First-principles data

Within r2SCAN+rVV10, Li(110) on LaScO3(001) (orthorhombic perovskite structure) (remark: this method failed a lab check: a work of adhesion's change between two substrates) is found to have a work of separation W$_{sep}$ of 1.13 J/m2, an interfacial work of adhesion (bounded above by 2γ of the metal) of 1.10 J/m2 and an equilibrium contact angle of 0 °.
InP(001) with a Ti$_{2}$Ga overlayer was studied in r²SCAN, where its interface energy E$_{int}$ equals -0.32 J/m2.
P4/mmm MnPt(001) on a P4/nmm LaCuOS(001) substrate was studied in r2SCAN+rVV10 (remark: this method failed a lab check: work of separation), where its work of separation W$_{sep}$ equals 2.39 J/m2.
P6$_{3}$/mmc Nb$_{2}$AlC(0001) on a P6$_{3}$/mmc InSe(0001) substrate was studied in r2SCAN+rVV10, where its minimum distance across the interface d$_{min}$ equals 2.53 angstrom and its interface dipole potential equals -0.24 eV.
a film of crystalline V$_{3}$NbC$_{4}$ on a-HfO$_{2}$, with 2 interfacial O atoms per nm² was studied in r²SCAN (remark: a learned potential made the glass), where its workfunction of the detached gate metal equals 5.309 eV and its unrelaxed work of separation equals 2.373 J/m2.
Within r²SCAN, Ni2Si on Si(001), with segregated In is found to have an interface energy E$_{int}$ of 1.27 J/m2.
P63/mmc Er(0001) on R-3 ZnSnF6(01-12) was studied in r2SCAN+rVV10, where its minimum distance across the interface d$_{min}$ equals 2.10 angstrom and its interface dipole potential equals -2.46 eV.
Within r2SCAN+rVV10, R$\bar{3}$c Zr$_{3}$O(11$\bar{2}$3) on a Cmcm Zr$_{3}$AlN(001) substrate is found to have a work of separation W$_{sep}$ of 4.05 J/m2, a minimum distance across the interface d$_{min}$ of 2.20 angstrom and a junction contact potential of 0.22 eV.
amorphous Y0.8Ga0.2O1.5 on GaN was studied in dielectric-dependent PBE0 (remark: a learned potential made the glass), where its calculated energy gap of the insulator equals 5.535 eV.
Within r2SCAN with HSE06 band edges, TaIr on H-terminated diamond(111) (remark: this method failed its lab check) is found to have an n-type Schottky barrier of 4.39 eV and a p-type Schottky barrier of 0.90 eV.
Within r2SCAN+rVV10 with HSE06 band edges, Fm$\bar{3}$m MnS(100) with a Cmcm TiSi$_{2}$(010) overlayer (remark: this method failed a lab check: a barrier's change between two metals on one substrate) is found to have an n-type Schottky barrier of 1.62 eV and a p-type Schottky barrier of 1.20 eV.
Within r2SCAN with HSE06 band edges, Si(001) with a Ca$_{3}$Au overlayer (remark: this method failed its lab check) is found to have an n-type Schottky barrier of 0.13 eV and a p-type Schottky barrier of 0.99 eV.
the Fm$\bar{3}$m PbSe(110)/Cmcm Ta$_{3}$N$_{5}$(001) heterointerface was studied in r2SCAN+rVV10 with HSE06 band edges, where its E$_{v}$(PbSe) - E$_{v}$(Ta$_{3}$N$_{5}$) equals 0.85 eV.
Pm$\bar{3}$m LaAlO$_{3}$(110) on a P$\bar{4}$m2 InGaSb$_{2}$(100) [zincblende (110)] substrate was studied in r2SCAN+rVV10, where its work of separation W$_{sep}$ equals 0.64 J/m2, its minimum distance across the interface d$_{min}$ equals 1.90 angstrom and its interface dipole potential equals -0.27 eV.
Within r2SCAN+rVV10, P63/mmc RhTe(10-10) on F-43m CdS(110) (remark: this method failed a lab check: work of separation) is found to have a work of separation W$_{sep}$ of 0.81 J/m2.
amorphous TiZrO4 on Ge was studied in dielectric-dependent PBE0 (remark: a learned potential made the glass; this method failed its lab check), where its calculated energy gap of the insulator equals 5.036 eV.
Within r2SCAN+rVV10, Pm-3m HoHg(100) on P4/nmm WO3(001) (remark: this method failed a lab check: work of separation) is found to have a work of separation W$_{sep}$ of 4.25 J/m2.
the P4$_{2}$/mnm GeO$_{2}$(110)/P6$_{3}$mc InN(11$\bar{2}$0) heterointerface was studied in r2SCAN+rVV10 with HSE06 band edges, where its E$_{v}$(GeO$_{2}$) - E$_{v}$(InN) equals -1.93 eV and its E$_{c}$(GeO$_{2}$) - E$_{c}$(InN) equals 1.14 eV.
Within HSE06, the F$\bar{4}$3m ZnSe(100)/F$\bar{4}$3m CuBr(100) heterointerface, coincidence cell 2 (remark: not checked against measurements) is found to have an E$_{v}$(ZnSe) - E$_{v}$(CuBr) of -0.90 eV and an E$_{c}$(ZnSe) - E$_{c}$(CuBr) of -0.73 eV.
Within r²SCAN, a film of crystalline MoZrC$_{2}$ on a-Al$_{2}$O$_{3}$, with 4.5 interfacial O atoms per nm² (remark: a learned potential made the glass) is found to have a workfunction of the detached gate metal of 4.854 eV.
Within r²SCAN, a film of crystalline Hf$_{3}$Sc on a-Al$_{2}$O$_{3}$ (remark: a learned potential made the glass; this method failed its lab check) is found to have an effective metal work function of 3.500 eV.
Ag(111) on top of LiYF$_{4}$(112) was studied in r2SCAN+rVV10 (remark: this method failed a lab check: a work of adhesion's change between two substrates), where its work of separation W$_{sep}$ equals 0.40 J/m2, its interfacial work of adhesion (bounded above by 2γ of the metal) equals 0.40 J/m2 and its equilibrium contact angle equals 133 °.
Within r2SCAN+rVV10 with HSE06 band edges, the Pnma Mg$_{2}$SiO$_{4}$(010)/R3m InGaZnO$_{4}$(11$\bar{2}$0) heterointerface is found to have an E$_{v}$(Mg$_{2}$SiO$_{4}$) - E$_{v}$(InGaZnO$_{4}$) of -0.89 eV and an E$_{c}$(Mg$_{2}$SiO$_{4}$) - E$_{c}$(InGaZnO$_{4}$) of 2.91 eV.
amorphous Si1O1.71N0.19 on Si was studied in r²SCAN (remark: a learned potential made the glass; this method failed its lab check), where its insulator mass density ρ equals 2.292 g cm⁻³ and its optical dielectric constant of the insulator equals 2.270.
Within r²SCAN, Sb_Si at the graded SiO$_{2}$/Si(110) interface (sheet concentration of 0.8×10¹⁴ atoms/cm²) (remark: another sort of site lies lower; a nearly equal site gives another shift; an idealized interface; this method failed its lab check) is found to have a segregation energy from bulk Si of -0.11 eV.
Within r2SCAN+rVV10 with HSE06 band edges, the Fm$\bar{3}$m Cs$_{2}$TeBr$_{6}$(111)/P6$_{3}$/mmc BN(0001) heterointerface is found to have an E$_{v}$(Cs$_{2}$TeBr$_{6}$) - E$_{v}$(BN) of 0.56 eV and an E$_{c}$(Cs$_{2}$TeBr$_{6}$) - E$_{c}$(BN) of -2.52 eV.
Within a dielectric-dependent hybrid + spin-orbit coupling, the Ba$_{0.5}$Sr$_{0.5}$Hf$_{0.5}$Sn$_{0.5}$O$_{3}$/Sr$_{0.5}$Pb$_{0.5}$SnO$_{3}$ heterojunction on Ba$_{0.5}$Sr$_{0.5}$Hf$_{0.5}$Sn$_{0.5}$O$_{3}$(001) (remark: this method failed a lab check: barrier for electrons) is found to have an E$_{c}$(Sr$_{0.5}$Pb$_{0.5}$SnO$_{3}$) - E$_{c}$(Ba$_{0.5}$Sr$_{0.5}$Hf$_{0.5}$Sn$_{0.5}$O$_{3}$) of -2.493 eV.
Ia$\bar{3}$ Tm$_{2}$O$_{3}$(110) on a Pm$\bar{3}$m Sr$_{3}$BiN(110) substrate was studied in r2SCAN+rVV10, where its work of separation W$_{sep}$ equals 0.95 J/m2, its minimum distance across the interface d$_{min}$ equals 2.39 angstrom and its interface dipole potential equals -0.22 eV.
Within r2SCAN+rVV10, P$\bar{3}$m1 BaMg$_{2}$P$_{2}$(0001) on a P$\bar{1}$ Bi$_{4}$O$_{7}$(010) substrate is found to have a work of separation W$_{sep}$ of 2.48 J/m2, a minimum distance across the interface d$_{min}$ of 1.93 angstrom and an interface dipole potential of 0.97 eV.
Within r2SCAN+rVV10 with HSE06 band edges, Pnma Sb$_{2}$S$_{3}$(101) with a Cmcm NiB(111) overlayer (remark: this method failed a lab check: a barrier's change between two metals on one substrate) is found to have an n-type Schottky barrier of 0.59 eV and a p-type Schottky barrier of 1.20 eV.
Within r2SCAN+rVV10, P6$_{3}$mc MoN(11$\bar{2}$0) on a Pcca BiGaO$_{3}$(010) substrate (remark: this method failed a lab check: work of separation) is found to have a work of separation W$_{sep}$ of 1.33 J/m2.
Within r2SCAN+rVV10 with dielectric-dependent hybrid r2SCAN band edges, the I$\bar{4}$2d CuGaTe$_{2}$(110)/I$\bar{4}$2d ZnSnAs$_{2}$(110) heterointerface (remark: not checked against measurements) is found to have an E$_{v}$(CuGaTe$_{2}$) - E$_{v}$(ZnSnAs$_{2}$) of 0.18 eV and an E$_{c}$(CuGaTe$_{2}$) - E$_{c}$(ZnSnAs$_{2}$) of 0.69 eV.